We ran r2SCAN meta-GGA on hexagonal Ni₆PtSb (space group P6̄m2) and found that its product of resistivity and electron mean free path along the least favourable axis is 11.5 ×10⁻¹⁶ Ω m² and its current spin polarization is 41 %.